Al2O3 on (0001) Al0.25Ga0.75N, N atom (bonded to 2 Al at 1.87 to 1.89 Å and 2 Ga at 1.95 to 1.99 Å; 3.3 Å from the defect's centre; 4.1 Å into the Al0.25Ga0.75N from the interface at the Ga face (0001) of Al0.25Ga0.75N) at an N vacancy (charge -1; 4.0 Å into the Al0.25Ga0.75N from the interface at the Ga face (0001) of Al0.25Ga0.75N) in a stack / r2SCAN ΔSCF on HSE06 geometries (remark: atoms' shifts narrowly missed their lab check; one small model of the interface; the glass has partly ordered) / core-level N 1s binding-energy shift (relative to the mean line inside the Al0.25Ga0.75N without the defect): -0.85 eV
Si(100)-(2×1) slab with one OH at the same end of every dimer in a row and one H at the opposite end, N atom (in a molecule with no bond to the surface; bonded to 3 H; accepting an H bond from O, donating an H bond to O) of intact adsorbed NH3, coverage 0.85 per nm² / PBEsol ΔSCF on r2SCAN+rVV10 geometries (remark: not checked against measurements; the surface is metastable, as it has a lower form) / core-level N 1s binding-energy shift (relative to N bonded to 3 H in gaseous NH3): -1.40 eV
zircon-type ZrSiO4, O vacancy neighboring N on the O site (VO–NO), charge -1, atom: N with 1 Si at 1.67 Å and 2 Zr at 2.04 to 2.12 Å, part of the defect / PBEsol ΔSCF on r2SCAN geometries (remark: such values missed their lab check) / core-level N 1s binding-energy shift (relative to N on O's site at charge -1): 0.20 eV
amorphous HfO2 with 6.7 F atoms/nm², N atom (bonded to 2 C and Hf) of intact adsorbed HfCp(NMe2)3, coverage 0.84 per nm² / HSE06 ΔSCF on r2SCAN+rVV10 geometries (remark: not checked against measurements; one small patch, and a learned potential made the glass; the surface is metastable, as it has a lower form) / core-level N 1s binding-energy shift (relative to N bonded to 2 C and Hf in gaseous HfCp(NMe2)3, a mean over 3 such atoms): 0.85 eV
a-Al2O3 functionalized with OH at 7.2 groups/nm², N atom (bonded to 2 C and Zr; one of 3 alike) of intact adsorbed Zr(NMe2)4, coverage 0.45 per nm² / HSE06 ΔSCF on r2SCAN+rVV10 geometries (remark: not checked against measurements; one small patch, and a learned potential made the glass; the surface is metastable, as it has a lower form; at best metastable, as a reacted form is lower) / core-level N 1s binding-energy shift (relative to N bonded to 2 C and Zr in gaseous Zr(NMe2)4): 0.06 eV
wurtzite gallium mononitride (P63mc), In on the Ga site neighboring Be on the Ga site (InGa–BeGa), charge -1, atom: N with 1 Be at 1.78 Å, 2 Ga at 1.92 to 1.93 Å and 1 In at 2.09 Å, 1.8 Å from the defect / r2SCAN ΔSCF (remark: such values missed their lab check) / core-level N 1s binding-energy shift (relative to the perfect crystal): -0.98 eV / initial-state part of the N 1s shift (relative to the perfect crystal): -0.97 eV / final-state (screening) part of the N 1s shift (relative to the perfect crystal): -0.01 eV
β-Si3N4(0001) surface with 6.0 NH2 and 6.0 NH groups per nm², N atom (in Cl5H5HfN3Si2; bonded to 2 H, Si and Hf; donating an H bond to Cl) of the adsorbed product of the step Hf-N-H* + Si2Cl6 → Hf-N-Si(SiCl3)Cl2* + HCl (earlier: HfCl4 binds at N-H and loses Cl as HCl, then NH3 replaces the grafted group's Cl with NH2, releasing HCl (three times); SiCl3 = trichlorosilyl), coverage 0.67 per nm² / HSE06 ΔSCF on r2SCAN+rVV10 geometries (remark: not checked against measurements; the product may have lower forms) / core-level N 1s binding-energy shift (relative to N bonded to 3 H in gaseous NH3): -3.44 eV
hydroxylated cubic bixbyite In2O3(111) (3.4 bridging OH/nm²), N atom (in C6H18N3Ti; bonded to 2 C and Ti) of the adsorbed product of the step O-H* + Ti(NMe2)4 → O-Ti(NMe2)3* + HNMe2, coverage 0.56 per nm² / HSE06 ΔSCF on r2SCAN+rVV10 geometries (remark: not checked against measurements; the product may have lower forms) / core-level N 1s binding-energy shift (relative to N bonded to 2 C and Ti in gaseous Ti(NMe2)4): -0.29 eV
pristine NiSi(010) in the Pnma setting with b as the smallest lattice parameter, N atom (bonded to H, C and Si) of intact adsorbed SiH2(NHtBu)2, coverage 0.44 per nm² / PBEsol ΔSCF on r2SCAN+rVV10 geometries (remark: not checked against measurements; the thin slab distorts; the surface is metastable, as it has a lower form) / core-level N 1s binding-energy shift (relative to N bonded to H, C and Si in gaseous SiH2(NHtBu)2, after adding the adsorbate-free surface's work function): -0.25 eV
TiN(001)/HfO2(010)/TiN(001) heterostructure with HfO2 in the monoclinic phase, N atom (bonded to 6 Ti at 2.08 to 2.23 Å; 3.0 Å from the defect's centre; 2.1 Å into the electrode from the electrode's other outer plane) at O on N's site (4.2 Å into the electrode from the electrode's outer plane) in a stack / PBEsol ΔSCF on r2SCAN geometries (remark: atoms' shifts narrowly missed their lab check; one small model of the interface; the stack has a lower, rebuilt form) / core-level N 1s binding-energy shift (relative to the same atom without the defect): 0.09 eV / initial-state part of the N 1s shift (relative to the same atom without the defect): 0.06 eV / final-state (screening) part of the N 1s shift (relative to the same atom without the defect): 0.03 eV
clean Mo(110), N atom (bonded to C and Mo, and to Mo of the surface; one of 2 alike) of intact adsorbed Mo(NtBu)2(NMe2)2, coverage 0.65 per nm² / RPBE ΔSCF on r2SCAN+rVV10 geometries (remark: not checked against measurements; at best metastable, as a reacted form is lower) / core-level N 1s binding-energy shift (relative to N bonded to C and Mo in gaseous Mo(NtBu)2(NMe2)2, after adding the adsorbate-free surface's work function): -0.71 eV
silanol-terminated SiO2 (α-cristobalite, (101) face) with 4.9 single ≡Si–OH sites per nm², N atom (in C6H16HfN2O; bonded to 2 C and Hf; N-C 1.45 Å, N-Hf 2.05 Å) of the adsorbed product of the step O-Hf(NEtMe)3* + O → O-HfO(NEtMe)2* + NEtMe (earlier: Hf(NEtMe)4 binds at O-H and loses NEtMe as HNEtMe), coverage 0.61 per nm² / HSE06 ΔSCF on r2SCAN+rVV10 geometries (remark: not checked against measurements; the product may have lower forms) / core-level N 1s binding-energy shift (relative to N bonded to 2 C and Hf in gaseous Hf(NEtMe)4): 0.69 eV
pristine TiN (100) facet, N atom (in C4H10N; bonded to 2 C, and to Ti of the surface) of the adsorbed product of the step Ta(NtBu)(NEt2)3 → Ta(NtBu)(NEt2)2* + NEt2*, coverage 0.86 per nm² / r2SCAN ΔSCF on r2SCAN+rVV10 geometries (remark: not checked against measurements; the product may have lower forms; the hole is probably overscreened in this small cell) / core-level N 1s binding-energy shift (relative to N bonded to 2 C and Ta in gaseous Ta(NtBu)(NEt2)3, after adding the adsorbate-free surface's work function): -2.24 eV / final-state (screening) part of the N 1s shift (relative to N bonded to 2 C and Ta in gaseous Ta(NtBu)(NEt2)3, after adding the adsorbate-free surface's work function): -1.83 eV
bare W(110), N atom (bonded to H, C and N, and to W of the surface) of intact adsorbed benzotriazole, coverage 0.88 per nm² / PBEsol ΔSCF on r2SCAN+rVV10 geometries (remark: not checked against measurements) / core-level N 1s binding-energy shift (relative to N bonded to H, C and N in gaseous benzotriazole, after adding the adsorbate-free surface's work function): -1.40 eV
bare cubic TaN(100), distorted, N atom (in C6H18N3Sn; bonded to 2 C and Sn, and to Ta of the surface; one of 2 alike) of reacted Sn(NMe2)4 (split into C6H18N3Sn (on Ta) and C2H6N (on Ta)), coverage 0.65 per nm² / r2SCAN ΔSCF on r2SCAN+rVV10 geometries (remark: not checked against measurements; the thin slab distorts; the surface is metastable, as it has a lower form; the slab is probably too thin, so it may be 0.4 eV off; other products may be lower) / core-level N 1s binding-energy shift (relative to N bonded to 2 C and Sn in gaseous Sn(NMe2)4, after adding the adsorbate-free surface's work function): -0.89 eV / initial-state part of the N 1s shift (relative to N bonded to 2 C and Sn in gaseous Sn(NMe2)4, after adding the adsorbate-free surface's work function): 1.13 eV / final-state (screening) part of the N 1s shift (relative to N bonded to 2 C and Sn in gaseous Sn(NMe2)4, after adding the adsorbate-free surface's work function): -2.02 eV
AlN(0001) with OH (θ = 3/4) and H2O (θ = 1/4) coadsorbed on separate top-layer Al atoms, N atom (in NH4, which has no bond to the surface; bonded to 4 H; donating 3 H bonds to O) of reacted NH3 (turned into NH4 (with H from the slab, with no bond to the surface)), coverage 1.00 per nm² / r2SCAN ΔSCF on r2SCAN+rVV10 geometries (remark: not checked against measurements; the slab has an unscreened polarization field; the surface is metastable, as it has a lower form; other products may be lower) / core-level N 1s binding-energy shift (relative to N bonded to 3 H in gaseous NH3): 0.50 eV / initial-state part of the N 1s shift (relative to N bonded to 3 H in gaseous NH3): 2.17 eV / final-state (screening) part of the N 1s shift (relative to N bonded to 3 H in gaseous NH3): -1.67 eV